First-principles data

Hf4ZrNi5 (P4/mmm)
functional: r²SCAN
ΔH$_f$: -0.40 eV/atom

CeRuAsO (P4/nmm, No. 129)
functional: HSE06
remark: doubtful
ΔH$_f$: -2.22 eV/atom

LaLi3Al2 (P6/mmm), -0.5% uniaxial strain along [11-20]
functional: r²SCAN
strain-induced change in total energy: -1.475 meV/atom
applied uniaxial stress (σ > 0 for tension): 3.819 GPa

NbMoAs$_4$ (P2/m, No. 10), +2.25% shear strain between [010] and [001]
functional: revTPSS
electronic DOS in a window of about ±0.4 eV centered on the Fermi energy: 0.366 states/eV per atom

Ag3TlTiS4 (P-43m)
functional: PBEsol
lowest optical phonon frequency at Γ (imaginary shown as negative): 40.36 1/cm
relative permittivity ε$_r$ (electronic contribution, averaged over directions): 6.652
n$_∞$ (orientational average): 2.579
extraordinary minus ordinary refractive index: 0.000

MnB$_4$ (Immm, No. 71), +1.5% biaxial strain in the (001) plane
functional: PBEsol
magnetic moment per atom: 0.11 μ_B/atom

V$_6$GaFe (Pm$\bar{3}$, No. 200)
functional: r²SCAN
mass density: 6.977 g/cm3
mean distance to the closest neighbouring atom: 2.357 Å
unit cell dimension a: 4.682 Å
average Fe-site bond length (12 nearest neighbors): 2.602 Å

2H delafossite CuAlO$_2$, +1.6% uniaxial strain along [11-20]
functional: r²SCAN
electron effective mass m*: 0.71 m_e

Ba$_2$MgCdAs$_4$ (I$\bar{4}$m2, No. 119)
functional: r²SCAN
mass density: 5.446 g/cm3
mean distance to the closest neighbouring atom: 2.948 Å
unit cell dimension a: 4.255 Å
lattice parameter c: 23.95 Å
average Cd-site bond length (8 nearest neighbors): 2.859 Å

KAlSe$_2$ (I$\bar{4}$2d, No. 122)
functional: MACE-MPA-0+D3(BJ) (machine-learned potential)
mean atomic volume: 27.6 A^3/atom

C$_3$H$_6$CrN$_2$O$_6$ (P2$_1$/m, No. 11)
functional: LDA+U
calculated band gap: 1.44 eV

HfO2 (Pmn21), +3.38% shear strain between [100] and [010]
functional: r²SCAN
strain-induced change in total energy: 3.614 meV/atom
tangential stress: 3.050 GPa

ZnMn$_2$TiO$_6$ (R3, No. 146), +0.75% biaxial strain in the (0001) plane
functional: revPBE0
magnetic moment per atom: 0.20 μ_B/atom

Mg3 S4 Se1 Sr3 Te1 (C2)
functional: HSE06
average Mg-site bond length (6 nearest neighbors): 2.789 Å

Fe$_5$Pt$_4$Pd (Pmmm, No. 47), at 4 GPa
functional: PBEsol
unit cell dimension a: 2.666 Å
unit cell dimension b: 3.692 Å
lattice parameter c: 13.34 Å
mass density: 14.74 g/cm3
mean distance to the closest neighbouring atom: 2.636 Å
shortest Fe–neighbor distance in the first coordination shell: 2.629 Å

C$_{18}$H$_{14}$O$_2$Se$_2$ (P$\bar{1}$, No. 2), -1.5% biaxial strain in the (010) plane
functional: GW (G0W0@HSE06)
calculated band gap: 2.07 eV

B2 CoGa (Pm$\bar{3}$m, No. 221), at 5 GPa
functional: PBEsol
electronic DOS in a window of about ±0.2 eV centered on the Fermi energy: 0.679 states/eV per atom
average band velocity magnitude at E$_F$: 2.705 10⁵ m/s

BiPO$_4$ (I4$_1$/amd, No. 141)
functional: LC-ωPBE
calculated min. direct gap: 11.36 eV
median photon energy hν for optical transitions: 15.93 eV

Ti$_2$Co$_3$Sn$_2$ (R3m, No. 160)
functional: PBEsol
mean atomic volume: 14.7 A^3/atom

CsAgCdSe$_2$ (I$\bar{4}$m2, No. 119), on the lattice of CsAgCdTe2
functional: r²SCAN
calculated band gap: 1.02 eV

Au4InSb3 (Cmmm), +0.75% biaxial strain in the (010) plane
functional: MACE-MPA-0 (machine-learned potential)
mean atomic volume: 24.1 A^3/atom

TaTi$_2$W$_3$Al$_2$ (C2, No. 5)
functional: PET-OMAD-S (machine-learned potential)
ΔH$_f$: -0.14 eV/atom

C$_{16}$H$_8$Te$_3$ (P2$_1$2$_1$2$_1$, No. 19)
functional: HSE06+D3(BJ)
remark: doubtful
electron effective mass m*: 3.90 m_e

Mn$_8$N (Fm$\bar{3}$m, No. 225)
functional: LDA
remark: doubtful: the cell isn't fully relaxed
magnetic moment per atom: 0.03 μ_B/atom